Computed values

Cs3Tl2Cl9 in R-3c
functional: r2SCAN+rVV10
gap slope with pressure: -30.8 meV/GPa
computed gap slope with log volume: 0.56 eV
computed least direct gap slope with log volume: 0.22 eV
hydrostatic bulk modulus: 18.2 GPa

PbGaF5 in C2/c
functional: r2SCAN
electron mass (at 9° from [101]): 0.66 m_e
electron mass (along b): 0.68 m_e
electron mass (at 15° from [10−1]): 0.78 m_e

Ti2Mo in C2/m
functional: r2SCAN
states at the Fermi level: 1.00 per eV per atom

Sc10Sb3Te3 in P-62m
functional: r2SCAN
log moment slope with log volume: 1.15
hydrostatic bulk modulus: 76.9 GPa